DFT results

- proton on O at the 180° domain wall on (110) in tetragonal PbTiO3, a and b fixed to the SrTiO3 lattice, q = +1, defect site (0.5, 0.5, 0) in the paraelectric reference cell, 91 Å² of wall per defect: PBEsol on r2SCAN+rVV10 geometries (remark: not checked against measurements; uncorrected for its images' field, which can attract the wall) E_a for the wall step through the defect, easier direction 0.045 eV, barrier to the wall stepping through the defect in the less favourable direction 0.047 eV, maximum cumulative energy rise as the domain wall passes the defect, easier direction 0.488 eV, overall energy barrier for the domain wall to pass the defect, harder direction 0.488 eV
- Al2O3(0001) (α phase, clean surface), surface Al atom (bonded to 3 O and H; 0.4 Å above the adsorbate-free surface's top heavy atom) beside intact adsorbed SiH3Cl, surface coverage 0.73 nm⁻²: PBEsol ΔSCF on r2SCAN+rVV10 geometries (remark: its lab check passed, but had no case like this; partly dissociated, with a bond stretched by over 18%; at best metastable, as a reacted form is lower; a bond of the surface opens) XPS chemical shift of Al 2p3/2 from the substrate component 0.44 eV